Mg2Zn2SiGeS8 (C2/m) was studied in DFT-LDA (remark: doubtful: it includes the strain energy of another functional's geometry), where its energy of mixing from MgZnGeS4 and MgZnSiS4 in the Imma structure equals -0.159 meV/atom.